formula, case, functional, remark, result
the gas-phase reaction AsCl3 + HF → AsFCl2 + HCl, -, PBE0-D3(BJ), -, reaction enthalpy at 298 K 8.2 kJ/mol; reaction entropy at 298 K and 1 bar 10 J/(mol K)
the gas-phase reaction Ir(hfac)(CO)2 → Ir(CF3)(CO)2 + CF3C(O)CHCO, hfac: hexafluoroacetylacetonate, ωB97M(2)//PBE0-D3(BJ), not checked against measurements, reaction enthalpy at 298 K 292.6 kJ/mol
gas-phase reaction Al(iPr-amd)I2 → Al(CH3)I2 + CH3CH(CH3)NCNCH(CH3)CH3, "iPr-amd: N,N'-diisopropylacetamidinate", CCSD(T)//PBE0-D3(BJ), not checked against measurements, reaction enthalpy at 298 K 291.6 kJ/mol
gas-phase reaction AsH2(OEt) → AsH3 + MeCHO, -, ωB97M-V//PBE0-D3(BJ), not checked against measurements, reaction enthalpy at 298 K 40.6 kJ/mol; Gibbs energy of reaction at 298 K and 1 bar -7 kJ/mol; Gibbs energy of reaction at 500 K and 1 bar -40 kJ/mol; Gibbs energy of reaction at 700 K and 1 bar -72 kJ/mol
gas-phase reaction between SiH₄ and atomic Cl yielding SiH₃ and HCl by abstraction, -, CCSD(T)//ωB97X-D3(BJ), -, reaction enthalpy at 298 K -43.9 kJ/mol
gas-phase reaction BH2(OMe) → BH + MeOH, -, PBE0-D3(BJ), not checked against measurements, reaction enthalpy at 298 K 516.5 kJ/mol; reaction entropy at 298 K and 1 bar 143 J/(mol K)
silyl-transfer reaction InF₃ + Si₂H₆ → In(SiH₃)F₂ + SiH₃F in the gas phase, -, PW6B95-D3(BJ)//ωB97X-D3(BJ), not checked against measurements, reaction enthalpy at 298 K -149.6 kJ/mol
gas-phase reaction NbI5 → NbI4 + I, -, ωB97M(2)//PBE0-D3(BJ), not checked against measurements, reaction enthalpy at 298 K 138.0 kJ/mol
gas-phase reaction AlF3 → AlF2 + F, -, ωB97M-V//PBE0-D3(BJ), not checked against measurements, reaction enthalpy at 298 K 644.4 kJ/mol
gas-phase reaction AlH2Br → AlBr + H2, -, r2SCAN+rVV10//PBE0-D3(BJ), not checked against measurements, reaction enthalpy at 298 K 79.3 kJ/mol
gas-phase reaction MoO2Cl → MoOCl + O, -, PBE0-D3(BJ), not checked against measurements, reaction enthalpy at 298 K 586.6 kJ/mol; reaction entropy at 298 K and 1 bar 142 J/(mol K)
gas-phase reaction Al(CH3)2Cp → Al(CH2)Cp + CH4, -, ωB97M-V//PBE0-D3(BJ), not checked against measurements, reaction enthalpy at 298 K 232.6 kJ/mol